Computed values

At the RPBE level, Al at the symmetric Σ11 (113)[1-10] tilt GB in face-centered cubic Cu (1.18 at/nm² of solute) (remark: the same calculation in r2SCAN missed its lab check) shows a segregation energy at the most stable site, relative to the most stable site in bulk Cu (negative = bound) of -0.06 eV.